{"formula": "fluorinated m-HfO₂(1̄11) slab with F coverage of 18.3 nm⁻²", "case": "one impact of a neutral 5 eV Cl atom, incident along the normal, on a line that passes 1.14 Å from F 1.0 Å above the top and 1.30 Å from Hf 0.5 Å below the top, slab at 0 K, at the moment of the greatest force on the projectile", "xc": "HSE06 on r2SCAN geometries", "remark": "not checked against measurements; one trajectory, not a mean", "potential energy relative to the slab at rest and the projectile at infinity [eV]": 1.55}
{"formula": "bare W(100)", "case": "one impact of a neutral 15 eV He atom, incident along the normal, on a line that passes 0.46 Å from W at the top and 1.80 Å from W 1.5 Å below the top, slab at 0 K, at the moment of the greatest force on the projectile", "xc": "RPBE on r2SCAN geometries", "remark": "not checked against measurements; one trajectory, not a mean", "potential energy relative to the slab at rest and the projectile at infinity [eV]": 13.15}
{"formula": "bare Pt(111)", "case": "one impact of a neutral 4 eV Xe atom, incident at 45° from the normal, on a line that passes 1.61 Å from Pt at the top and 1.20 Å from Pt at the top, slab at 0 K, at the moment of the greatest force on the projectile", "xc": "RPBE on r2SCAN geometries", "remark": "not checked against measurements; one trajectory, not a mean", "potential energy relative to the slab at rest and the projectile at infinity [eV]": 1.87}
{"formula": "bromine-terminated silicon (100) in the 2×1 reconstruction (one Br at each end of every dimer)", "case": "one impact of a neutral 50 eV Ar atom, incident along the normal, on a line that passes 0.53 Å from Si 2.5 Å below the top and 1.39 Å from Si 3.8 Å below the top, slab at 0 K, at the moment of the greatest force on the projectile", "xc": "PBEsol on r2SCAN geometries", "remark": "not checked against measurements; one trajectory, not a mean", "potential energy relative to the slab at rest and the projectile at infinity [eV]": 23.41}